Computed values

orthorhombic Cu2InAlO4 (space group Pmma, No. 51) was studied in r2SCAN+D4, where its calculated widest gap near the Fermi level equals 1.317 eV and its calculated gap between filled and empty levels equals 1.317 eV.

Within r2SCAN, a neutral Mn(Ta) center in tetragonal TaVMn2Ir2Al2 (space group P-4m2, No. 115) (32-atom cell, from the pure elements) (remark: doubtful: the run may have ended in a false, metastable or unconverged electronic or spin state) is found to have a formation energy of 1.75 eV.

A Ga(Zr) center in monoclinic Hf2Zr2VS10 (space group C2/m, No. 12) (1 in 4) was studied in r2SCAN+rVV10, where its net spin moment of the cell equals 1 μB and its largest spin moment on one atom equals 0.962 μB.

A neutral Hf-on-Zr antisite (site 2 of 2) in Hf3Zr2SSe9 (space group P3m1) (45-atom cell, from the pure elements) was studied in r2SCAN+D3(BJ)-ATM, where its formation energy equals 0.07 eV.

Within PBEsol, the (010) surface of Y3CoTe (space group P21/m) (3.9 Å film) is found to have a work function of 2.80 eV.

hexagonal BaAgBi (11-20) (space group P-6m2, No. 187) (7.3 Å film) was studied in PBEsol, where its work function equals 3.32 eV.

A P(N) center (next to 2 In and 4 Sc) in orthorhombic YSc2In3N6 (space group Pmmm, No. 47) (1 in 12) was studied in HSE06, where its calculated widest gap near the Fermi level equals 0.499 eV and its calculated gap between filled and empty levels equals 0.499 eV.

Within PBEsol, a neutral vanadium antisite on the Ta site (site 2 of 2) in hexagonal Ta4VN5 (space group P-6m2, No. 187) (40-atom cell) is found to have a density of states within about 0.4 eV of the Fermi level of 0.122 states/eV per atom.

Ni substituting for Zn in Zr4ZnN3 (space group P63/mmc) (1 in 6) was studied in r2SCAN+rVV10, where its substitution energy equals 0.80 eV.

orthorhombic Ba2Au2Sn (space group Immm, No. 71) was studied in PBEsol, where its lowest optical phonon at the zone centre (negative if imaginary) equals 51.73 cm⁻¹.

Within PET-OMAD-S (machine-learned potential), monoclinic Sr3SeTeS (space group C2/m, No. 12) is found to have a volume of 30.7 Å³ per atom.

Pd3Au3Ag (space group P63/m) was studied in PET-OMat-S (machine-learned potential), where its bulk modulus equals 138 GPa.